First-principles data

formula & space group & functional & remark & result \\
\hline
Bi4 In1 & C2/m, no. 12 & r2SCAN+rVV10 & - & bulk-to-shear modulus ratio 5.22 \\
Ca3 Ni4 Sn4 & I$\bar{4}$3m, no. 217 & r2SCAN & - & bulk-to-shear modulus ratio 2.60 \\
Mo1 Rh1 V14 & P4/mmm, no. 123 & r2SCAN & - & bulk-to-shear modulus ratio 3.80 \\
CaNiN & P4/mmm & r2SCAN & - & bulk-to-shear modulus ratio 1.79; compressional wave velocity 6.72 km/s; transverse elastic wave velocity v$_t$ 3.80 km/s; mean acoustic wave velocity 4.23 km/s; Debye temperature 512 K; κ$_{min}$ 1.3 W/m-K \\
Al1 Cu2 Se4 Sn1 & I$\bar{4}$2m, no. 121 & r2SCAN & - & bulk-to-shear modulus ratio 6.94; transverse elastic wave velocity v$_t$ 1.31 km/s; mean acoustic wave velocity 1.49 km/s; Debye temperature 154 K \\
Ga1 Ge4 Ni3 Y2 & P$\bar{4}$m2, no. 115 & r2SCAN & - & bulk-to-shear modulus ratio 3.42 \\
Ru1 V7 & Im$\bar{3}$m, no. 229 & r2SCAN & - & bulk-to-shear modulus ratio 5.09; transverse elastic wave velocity v$_t$ 2.40 km/s; mean acoustic wave velocity 2.72 km/s; Debye temperature 343 K \\
CaCoO(AsO4) & P212121 & r2SCAN+U & - & bulk-to-shear modulus ratio 1.63; compressional wave velocity 5.92 km/s; transverse elastic wave velocity v$_t$ 3.44 km/s; mean acoustic wave velocity 3.82 km/s; Debye temperature 493 K; κ$_{min}$ 1.3 W/m-K \\
Ga4 La2 Sn1 Zn3 & P$\bar{4}$m2, no. 115 & r2SCAN & - & bulk-to-shear modulus ratio 2.43 \\
As4 Te3 & R$\bar{3}$m, no. 166 & r2SCAN+rVV10 & - & bulk-to-shear modulus ratio 1.62 \\
Ni7 P2 Sn1 & I4/mmm, no. 139 & r2SCAN & metallic, and in good metals electrons carry most of the heat & bulk-to-shear modulus ratio 2.64; compressional wave velocity 5.97 km/s; transverse elastic wave velocity v$_t$ 2.99 km/s; mean acoustic wave velocity 3.36 km/s; Debye temperature 436 K; κ$_{min}$ 1.3 W/m-K \\
Sr2PdAu3Ge4 & P-4m2 & r2SCAN & metallic, and in good metals electrons carry most of the heat & bulk-to-shear modulus ratio 4.19; compressional wave velocity 3.47 km/s; transverse elastic wave velocity v$_t$ 1.47 km/s; mean acoustic wave velocity 1.67 km/s; Debye temperature 180 K; κ$_{min}$ 0.47 W/m-K \\
Ag7 Ga1 Sr2 & P$\bar{4}$m2, no. 115 & r2SCAN & - & bulk-to-shear modulus ratio 8.04; transverse elastic wave velocity v$_t$ 0.99 km/s; Debye temperature 118 K \\
Co1 Ni3 Sc2 & R$\bar{3}$m, no. 166 & r2SCAN & - & bulk-to-shear modulus ratio 2.66 \\
Ca2 Ge1 N1 & Cmcm, no. 63 & r2SCAN & metallic, and in good metals electrons carry most of the heat & bulk-to-shear modulus ratio 2.35; compressional wave velocity 5.13 km/s; transverse elastic wave velocity v$_t$ 2.67 km/s; mean acoustic wave velocity 2.99 km/s; Debye temperature 330 K; κ$_{min}$ 0.80 W/m-K \\
Ca2 Ga1 In9 & P4/mmm, no. 123 & r2SCAN & metallic, and in good metals electrons carry most of the heat & bulk-to-shear modulus ratio 4.61; compressional wave velocity 2.89 km/s; transverse elastic wave velocity v$_t$ 1.18 km/s; mean acoustic wave velocity 1.34 km/s; Debye temperature 136 K; κ$_{min}$ 0.34 W/m-K \\
Ir2 La1 Sb2 & P4/nmm, no. 129 & r2SCAN & - & bulk-to-shear modulus ratio 4.10 \\
Pd1 Rh1 Sb2 Sr1 & P4/nmm, no. 129 & r2SCAN & - & bulk-to-shear modulus ratio 3.33; transverse elastic wave velocity v$_t$ 1.86 km/s; mean acoustic wave velocity 2.10 km/s; Debye temperature 220 K \\
BaY2Mg9 & R-3m & r2SCAN & metallic, and in good metals electrons carry most of the heat & bulk-to-shear modulus ratio 1.55; compressional wave velocity 4.99 km/s; transverse elastic wave velocity v$_t$ 2.94 km/s; mean acoustic wave velocity 3.26 km/s; Debye temperature 321 K; κ$_{min}$ 0.66 W/m-K \\
Ba2Rh3PdSn4 & P-4m2 & r2SCAN & - & bulk-to-shear modulus ratio 6.94; transverse elastic wave velocity v$_t$ 1.24 km/s; mean acoustic wave velocity 1.41 km/s; Debye temperature 146 K \\
Hf1 Rh1 Ru1 Sn1 & I$\bar{4}$m2, no. 119 & r2SCAN & metallic, and in good metals electrons carry most of the heat & bulk-to-shear modulus ratio 2.10; compressional wave velocity 5.18 km/s; transverse elastic wave velocity v$_t$ 2.79 km/s; mean acoustic wave velocity 3.12 km/s; Debye temperature 364 K; κ$_{min}$ 0.92 W/m-K \\
Ti2NiRh & P4/mmm & r2SCAN & - & bulk-to-shear modulus ratio 3.60 \\
Ag1 Mn1 Se4 Sn1 & Imma, no. 74 & r2SCAN & - & bulk-to-shear modulus ratio 4.93 \\
V3Fe4Al & Pmmm & r2SCAN & - & bulk-to-shear modulus ratio 1.12 \\